Within r2SCAN ΔSCF on r2SCAN+rVV10 geometries, a surface Zn atom (bonded to 2 O and F, and to F of the adsorbate; 2.6 Å below the adsorbate-free surface's top heavy atom) beside reacted MoF6 (split into F5MoO (with O from the slab, on Zn) and F (on Zn)) on ZnO(10-10) (wurtzite), fluorinated, 11.9 F per square nanometre (areal coverage of 0.75 per square nanometer) (remark: its lab check passed, but had no case like this; the surface is metastable, as it has a lower form; other products may be lower) is found to have an EB(Zn 2p3/2) − EB(substrate Zn 2p3/2) of 0.63 eV, a Zn 2p3/2 core-level shift excluding final-state screening, relative to the same line of the substrate of 0.15 eV and a final-state contribution to the Zn 2p3/2 core-level shift relative to the substrate peak of 0.48 eV.
Within PBEsol ΔSCF on r2SCAN+rVV10 geometries, a Zn atom (in C2H5Zn; bonded to C, and to Ge of the surface) of the adsorbed product of the step Ge-H* + ZnEt2 → Ge-ZnEt* + C2H6 on H-covered Ge(100)-p(2×1) with all dimers doubly occupied (one H per dimer Ge) (areal coverage of 0.78 per square nanometer) (remark: not checked against measurements; the product may have lower forms) is found to have a chemical shift of the Zn 2p3/2 binding energy relative to Zn bonded to 2 C in gaseous ZnEt2 of -1.42 eV.